First-principles data

- Ti3Mo2 (space group R-3m): HSE electronic density of states near the Fermi level (within about 0.2 eV) 0.680 states/eV per atom
- CoAg5 (space group P4/mmm): GGA-PBEsol electronic density of states near the Fermi level (within about 0.2 eV) 0.731 states/eV per atom, spin polarisation in the vicinity of the Fermi level -59.18 %, maximum local spin moment 1.793 Bohr magnetons